DFT results

PBE predicts that Lu5In3 in P63/mcm, no. 193 has a volume of 27.3 Å3/atom.